First-principles data

Task: estimate the r²SCAN+rVV10 result for BaLi2SiSe4 (I-42m).
Answer: E_form -1.4 eV per atom

Task: estimate the r²SCAN+rVV10 result for wurtzite AlSb (P63mc) (temperature: 300).
Answer: largest eigenvalue of κ_lat (r2SCAN, phonon BTE, T = 300 K) 46.32 W/m·K, lattice contribution to the thermal conductivity at room temperature (directional average, single isotope per element, r2SCAN + BTE) 47.24 W/m·K, relative weight of four-phonon processes in the scattering of heat-conducting phonons at room temperature from r2SCAN with van der Waals interactions 22 %, thermal-conductivity-weighted median phonon mean free path at room temperature from r2SCAN BTE calculations 270.1 nm, κph,a (300 K, r2SCAN BTE) 46.32 W/m·K and lattice contribution to the thermal conductivity along b at room temperature (Boltzmann transport, r2SCAN meta-GGA) 46.32 W/m·K
As measured, AlSb (F-43m) has a thermal conductivity of 0.57 W/(cm K) (300 K, lattice part).